Computed values

According to r2SCAN+rVV10, Au3 Ba2 Pt1 Sb4 (space group #115) has a color coordinate L* of 75, a CIELAB a* (+ red, − green) of 0.00, a b* coordinate in CIELAB colour space of 1 and a chroma C* of 1.